crystal & case & theory & remark & lower bound on log10 of the uptake rate on bare germanium relative to SiO$_2$ at 600 °C & upper bound on log10 of the ratio of the uptake rate on bare Ge to that on SiO$_2$ at 500 °C & upper bound on log10 of the ratio of the uptake rate on bare Ge to that on SiO$_2$ at 600 °C \\
\hline
bare (100)-oriented Ge substrate with p(2×2)-ordered buckled dimers vs. an a-SiO$_2$ substrate with 4.1 surface OH groups/nm² & initial uptake of SiCl4 with no inhibitor, precursor pressure at the surface 10 Pa & transition-state theory on optB88-vdW//r²SCAN+rVV10 (no better than guessing on published processes) & r2SCAN+rVV10 missed its lab check on sticking probabilities; first steps on ideal surfaces, not a film's selectivity; one patch of a glass that a learned potential made; the limits are for a further step that takes 1 s or no time; the reference surface relaxed to a lower form; the slab has a lower form; this approach missed its lab check on selectivity; uptake on bare Ge may be too low & 0.4 & 3.9 & 3.5 \\